Computed values

When AlInSc2N4 (P2/m) (biaxial ε_∥ = -3%, (010) plane) is calculated with PBE, the strain energy is 29.93 meV per atom and the average in-plane stress (σ_xx + σ_yy)/2 (tensile > 0) is -14.63 GPa.